Calculated properties

ScTeCl, two-dimensional structure, +2% uniaxial strain along a shortest lattice vector
functional: HSEsol
calculated band gap: 2.9 eV

SrPbRu2O6 (I-42m), +0.8% biaxial strain in the (100) plane
functional: PBE
calculated band gap: 0.0 eV

W3MoSe8 (P-6m2), +1.5% uniaxial strain along [1-100], other dimensions held
functional: rev-vdW-DF2
calculated band gap: 0.9 eV

tetragonal BaSrHf₂O₆ (P4/mmm, No. 123), -1% uniaxial strain along [110]
functional: HSE06@PBE
remark: doubtful: the cells may differ in a second way, such as a distortion that only some of them made, so their differences needn't come from the stated change
calculated band gap: 5.3 eV

trigonal TiSnS₃Se (P3m1, No. 156), +0.8% biaxial strain in the (0001) plane
functional: HSE06
remark: doubtful: the step to a band edge, which was taken from another method's bands, may not hold here
calculated band gap: 0.6 eV

Lu2CoAl8 (P4/mmm), at 12 GPa
functional: PBEsol
calculated band gap: 0.0 eV

trigonal Pd₅Hg (P3m1, No. 156), +0.5% biaxial strain in the (11-20) plane
functional: PBE
calculated band gap: 0.0 eV

orthorhombic In₃GaTe₂Se₂ (F222, No. 22), at 4.5 GPa
functional: HSEsol
calculated band gap: 0.0 eV

cubic AlCo (Pm3̄m, No. 221), on the lattice of HfCo
functional: PBE
calculated band gap: 0.0 eV

rhombohedral BaTiO₃ (R3m, No. 160), +2% uniaxial strain along [0001], other dimensions held
functional: HSE06
calculated band gap: 4.1 eV
experiment: unstrained BaTiO3 (tetragonal, P4mm): band gap = 3.3 eV

tetragonal CoNi₃CuAl₅ (P4mm, No. 99)
functional: LDA
calculated band gap: 0.0 eV

rhombohedral Zn₂SeTe (R3m, No. 160)
functional: HSEsol
calculated band gap: 1.3 eV
experiment: ZnSe0.5Te0.5 (alloy, F-43m): band gap = 2.12 eV